Within r2SCAN, V$_3$C$_2$ in R-3c, No. 167 is found to have a nearest neighbours (V–C) of 1.99 Å. Within r2SCAN+rVV10, C$_{10}$H$_{22}$N$_2$O$_4$Zn in C2/c, No. 15 is found to have a nearest neighbours (H–C) of 1.09 Å, a nearest neighbours (C–O) of 1.24 Å, a nearest neighbours (N–C) of 1.47 Å and a nearest neighbours (Zn–O) of 1.97 Å.